Simulation summary

Formula  Theory  Remark  Result
amorphous Co87Hf13  r2SCAN  a learned potential made the glass  density 10.18 g/cm³; mean coordination 12.6; mean bond length 2.592 Å; formation energy -0.0115 eV/atom
glassy gallium-germanium-tellurium (5 at.% Ga, 18 at.% Ge and 77 at.% Te)  r2SCAN with HSE06's shift  a learned potential made the glass  refractive index at 1550 nm 4.499